First-principles data

| Compound | Symmetry | System | Method | WF [eV] |
|---|---|---|---|---|
| Cr2GeC MAX phase | P63/mmc | (10-10) surface, ending in Ge (out of Cr2Ge) over 2 Cr (out of Cr2Ge) and 2 C | r2SCAN | 4.36 |
| YbLiAs | Pnma, no. 62 | (001) face, top layer Li, then As | r2SCAN | 3.02 |
| Al2NiFe | P4/mmm, no. 123 | (110) face, top layer FeNi, then 2 Al | r2SCAN | 4.23 |
| cubic perovskite NbSrO3 | - | (110) face, top layer a half-occupied layer of O, then SrNbO | r2SCAN | 2.86 |
| orthorhombic RhSi | - | (101) face, top layer Si, then Si and 2 Rh | r2SCAN | 5.04 |
| NiPt2Ag | R-3m | (10-11) surface, ending in Pt over Ni | r2SCAN | 5.11 |
| AlZrSbO6 | P42nm | (111) surface, ending in O over Sb | r2SCAN | 7.06 |
| ZnRh2YCa | Imm2, no. 44 | (101) face, top layer Zn, then Y | r2SCAN | 3.53 |
| InScSe2 | R3m, no. 160 | (01-12) face, top layer In, then Se | r2SCAN+rVV10 | 3.83 |
| SnAgMg2 | P4/mmm, no. 123 | (100) face, top layer 2 Mg, then AgSn | r2SCAN | 3.46 |
| AgAuZn2 | Fm-3m | (111) surface, ending in Ag over Zn | r2SCAN | 4.10 |
| Ir2La6O | P21/c, no. 14 | (001) face, top layer 2 La, then LaIr | r2SCAN | 2.51 |
| SnZnRhRu | F-43m, no. 216 | (111) face, top layer Rh, then Sn | r2SCAN | 4.67 |
| HfTiAs2 | P63mc | (0001) surface, ending in half a plane of As over Hf | r2SCAN | 5.23 |
| C14 Mn2Nb | - | (10-11) face, top layer 2 Mn, then Mn | r2SCAN | 4.37 |
| PtNiSb4 | P2/m, no. 10 | (001) face, top layer Sb, then Pt | r2SCAN | 4.74 |